DFT results

Ti3Ir (Fm-3m), neutral Ir vacancy, 32-atom cell, Ir-rich by HSE (remark: doubtful: it includes the strain energy of another functional's geometry) → formation enthalpy 5.1 eV
Ba2 S2 Se2 Ta1 (I4/mmm, No. 139), neutral Se vacancy, 35-atom cell by MVS → electronic density of states near the Fermi level (within about 0.4 eV) 0.407 states/eV per atom